First-principles data

Hg2Si2S3Te3 (space group #12) | DFT-LDA (remark: doubtful) | density of states within about 0.2 eV of the Fermi level: 0.350 states/eV per atom
ZrSi (space group Cmmm) | r2SCAN meta-GGA | density of states within about 0.2 eV of the Fermi level: 0.405 states/eV per atom | mean Fermi velocity: 4.777 10⁵ m/s
RuNiGe4 (space group R-3m) | SCAN | density of states within about 0.2 eV of the Fermi level: 0.448 states/eV per atom
SnVGe2 (space group #115), constrained to the SnSiGe2 lattice | DFT (PBEsol) | density of states within about 0.2 eV of the Fermi level: 0.731 states/eV per atom | mean Fermi velocity: 2.390 10⁵ m/s | spin polarisation near the Fermi level: 73.08 % | largest spin moment on one atom: 0.885 μB
YPt2InP (space group #129) | DFT (PBE) | density of states within about 0.2 eV of the Fermi level: 0.690 states/eV per atom
ordered NiGe0.25Si0.75 (space group #146), -1% isotropic strain within the (0001) plane | r2SCAN meta-GGA | density of states within about 0.2 eV of the Fermi level: 0.316 states/eV per atom | energy relative to the unstrained cell: 1.985 meV/atom | mean in-plane stress, positive in tension: -2.796 GPa
WCrP2I2 (space group #187) | rev-vdW-DF2 | density of states within about 0.2 eV of the Fermi level: 0.639 states/eV per atom
Zr2Te2SeS (space group P3m1) | PBE+D3(BJ) | density of states within about 0.2 eV of the Fermi level: 0.241 states/eV per atom | Drude plasma energy (mean over directions): 2.119 eV | Drude plasma energy (in the basal plane): 2.557 eV | Drude plasma energy (along c): 0.629 eV | resistivity times mean free path, ρλ (mean over directions): 50.82 10⁻¹⁶ Ω m² | resistivity times mean free path, ρλ (in the basal plane): 35.36 10⁻¹⁶ Ω m²